Formula	Symmetry	Case	Functional	Remark	Result
CCCH2CH2CHO* + O* → CCCH2CH2CO* + OH* step on the (100) surface of Ir	-	-	r2SCAN+rVV10//rev-vdW-DF2	not checked against measurements	reaction energy (each species adsorbed separately) -0.83 eV
a-InGaZnO (In:Ga:Zn = 2:1:3)	-	O atom (bonded to 1 In, 1 Ga and 2 Zn; 3.54 Å from the defect) at interstitial H (charge -1; as H on metal; nearest metals Zn at 1.6 Å, Zn at 1.7 Å, Ga at 2.5 Å, Zn at 2.5 Å and Ga at 3.0 Å)	r²SCAN	such values missed their lab check; a learned potential made the glass; usually not the lowest form at this charge; the sign means little, as η is near 1	quadrupole coupling C_Q of ¹⁷O -2.30 MHz; field-gradient asymmetry η 0.90
a-SiO2 at a surface coverage of 4.1 OH/nm²	-	reaction O-H* + O-Nb(NtBu)(NEt2)2* → (O)2Nb(NtBu)(NEt2)* + HNEt2 (later ligand exchange; following O-H* + Nb(NtBu)(NEt2)3 → O-Nb(NtBu)(NEt2)2* + HNEt2; the grafted Nb is bonded to one O of the surface), computational cell spanning 1.45 nm^2	r2SCAN+rVV10	one patch of a glass that a learned potential made	highest occupied level of the slab (before the step, relative to vacuum) -5.44 eV; lowest unoccupied level of the slab (before the step, relative to vacuum) -1.33 eV; change in the cell's outward dipole (at the transition state, from the surface before the step) 0.47 e Å
amorphous In-Zn-O with In:Zn = 1:2	-	Zn atom (bonded to 4 O; to 5 O without the defect; 3.73 Å from the defect) at an O vacancy (charge 0; the missing O was bonded to 3 In and 2 Zn; nearest metals Zn at 1.6 Å, In at 1.9 Å, In at 2.4 Å, Zn at 2.4 Å and In at 2.7 Å)	r²SCAN	not checked against measurements; a learned potential made the glass; includes a lasting rearrangement of the glass; with the core hole its sign may differ	initial-state Zn 1s binding-energy shift (relative to its element's mean in the defect-free film) -0.10 eV; initial-state Zn 1s binding-energy shift (relative to the same atom without the defect) -0.02 eV
gaseous Ir(hfac)(cod)	-	name: (1,5-cyclooctadiene)(hexafluoroacetylacetonato)iridium	binary-encounter-Bethe (BEB) theory on G0W0 levels//ωB97X-D3(BJ)	not checked against measurements	electron-impact ionization rate coefficient (Maxwellian electrons, kT = 2 eV) 1.6e-15 m³/s; electron-impact ionization rate coefficient (Maxwellian electrons, kT = 3 eV) 1e-14 m³/s; electron-impact ionization rate coefficient (Maxwellian electrons, kT = 5 eV) 6e-14 m³/s; electron-impact ionization rate coefficient (Maxwellian electrons, kT = 10 eV) 3e-13 m³/s
m-HfO2	-	W_Hf–V_O pair, charge +2, spin 1, on the O site with 3 Hf at a mean 2.08 Å, about C1 symmetry, nucleus: Hf with 7 O at 2.04 to 2.35 Å, 3.48 Å from the atom with the most spin	HSE	-	net spin on the atom (in its Voronoi cell) 0.005 electrons; net s spin on the atom (in its PAW sphere) 0.001 electrons; net p spin on the atom (in its PAW sphere) 0.001 electrons; net d spin on the atom (in its PAW sphere) 0.002 electrons
P on the Si site at the (101) twin boundary in MnP-type NiSi	-	solute coverage 1.98 atoms/nm²	r2SCAN + Landauer transport	this method missed its lab check on pure metals' clean boundaries; a lower structure may exist; may not be converged	specific resistance added to the clean boundary's -0.070 fΩ m²; specific resistance 1.60 fΩ m²; mean electron reflection probability 50.1 %; Landauer conductance per area 0.3121 ×10¹⁵ S/m²
cubic NbC	Fm-3m	interstitial Ag diffusion	PBEsol on r2SCAN geometries	not checked against measurements; the ideal crystal is unstable in this method	migration barrier (in all three dimensions) 3.63 eV; solution energy at the highest saddle (against bulk Ag) 12.19 eV; energy of the true interstitial above the lowest form, where it takes a host atom's site 1.71 eV; migration barrier as a true interstitial, never resting on a host atom's site 1.93 eV
C on Si's site near the interface of nitrided SiO2 on the polar faces of 4H-SiC	-	1.9 Å into the amorphous SiO2 from interface 2, the C face, (000-1), of 4H-SiC against nitrided SiO2, at a site bonded to 4 O	HSE	one site in one model	net spin moment (charge state +2) 0.00 μB; length of the C atom's shortest bond, to O (charge state +2) 1.272 Å; intrinsic atomic orbital (IAO) charge of the C atom (charge state +2) 0.81 e
shorted MIM structure of (001)-oriented P4mm PbZr0.5Ti0.5O3 with (101)-oriented, oxygen-terminated IrO2 plates	-	11 cation planes thick, ending in (Zr,Ti)O2, ordered alloy, rutile IrO2 strained to fit the film, abrupt single-domain model, at the interface that the polarization points away from	r2SCAN+rVV10	not checked against measurements; the electrode is strained by up to 5.9%; an electrode reconstructed; the film reconstructed here	areal density of contacts from the film's Zr to the electrode's Ir 6.3 per nm²; shortest length of contacts from the film's Zr to the electrode's Ir 3.11 Å; mean length of contacts from the film's Zr to the electrode's Ir 3.38 Å
reaction Rh(Me-amd)(CO)2* → Rh(CO)2* + Me-amd* on Rh(111) precovered with 5.7 NH per nm²	-	1.57 nm² cell, Me-amd: N,N'-dimethylacetamidinate	harmonic transition-state theory on rev-vdW-DF2	this method missed its lab check on clean surfaces' barriers; the barrier may be too high, as the path starts above the reactants' lowest state; may be too fast, as any rise to the separated fragments isn't counted	log10 of the forward rate constant in s⁻¹ (200 °C) 6.9; log10 of the forward rate constant in s⁻¹ (300 °C) 7.8; log10 of the forward rate constant in s⁻¹ (400 °C) 8.4; log10 of the reaction probability per collision from the gas (300 °C, if the layer doesn't block it) 0.0
c-BN	-	O_N–O_N pair, charge 0, Cs symmetry, atom: the defect's O with the shorter distance to its nearest B, with 3 B as neighbours	r²SCAN	-	on-site force constant (stiffest axis, with all other atoms held) 42.5 eV/Å²; on-site force constant (middle axis, with all other atoms held) 36.7 eV/Å²; on-site force constant (softest axis, with all other atoms held) 13.0 eV/Å²
surface step WOF4* + H* → WOF3* + HF* on Si-terminated tetragonal WSi2(112) with 7.2 H per nm² already adsorbed	-	periodic surface cell of 1.24 square nanometres	optB88-vdW//rev-vdW-DF2	the same calculation in rev-vdW-DF2 missed its lab check on clean surfaces' barriers; the layer rearranges into a higher form than its reference, and a lower one may exist	activation barrier from the separately adsorbed reactants 1.51 eV
SiH2Cl2 adsorbed on Si-terminated NiSi2(111) precovered with 8.7 Cl per nm²	-	periodic surface cell of 1.15 square nanometres	RPBE//rev-vdW-DF2	the same calculation in rev-vdW-DF2 missed its lab check on clean surfaces; the surface itself rearranges	adsorption energy (negative if bound) 0.15 eV; change in adsorption energy from the clean surface (positive if weaker) -0.04 eV
T-phase (P4mm) KNbO3 (001) layer between two grounded Pt (001) contacts	-	thickness 16 cation planes, NbO2 at the lower interface and KO at the upper, fcc Pt at the film's in-plane lattice constant, abrupt interfaces, one domain, P↑ pointing at the top interface, planes counted from the bottom, the interface P points away from	r2SCAN+rVV10	not checked against measurements	out-of-plane polar cation-anion offset in cation plane 7 0.16 Å; out-of-plane polar cation-anion offset in cation plane 8 0.11 Å; out-of-plane polar cation-anion offset in cation plane 9 0.16 Å; out-of-plane polar cation-anion offset in cation plane 10 0.11 Å; out-of-plane polar cation-anion offset in cation plane 11 0.16 Å; out-of-plane polar cation-anion offset in cation plane 12 0.11 Å
the reactant complex of the gas-phase abstraction MoH2(EtCp)2 + O → MoH(EtCp)2 + OH	-	triplet	r2SCAN-D4//ωB97X-D3(BJ)	not checked against measurements	enthalpy at 298 K relative to the separated reactants -173.8 kJ/mol